r2SCAN run on LiLuSTe (R-3m) finished: density = 5.894 g cm⁻³, nearest-neighbor distance averaged over all atoms = 2.698 Å, lattice constant a = 4.434 Å, lattice parameter c = 33.92 Å, average of the 4 shortest interatomic distances from the Lu site = 2.678 Å
rev-vdW-DF2 run on ZrHf2Sc9 (Immm) finished: density of states N(E) averaged over approximately EF ± 0.4 eV = 1.577 states/eV per atom
PBEsol run on AgPt2Y2 (Immm) finished: bulk resistivity at room temperature = 28 μΩ·cm
LDA (VWN) run on RuIrAu2 (I-4m2) finished: density of states N(E) averaged over approximately EF ± 0.2 eV = 1.270 states/eV per atom, average band velocity magnitude at EF = 2.595 10⁵ m/s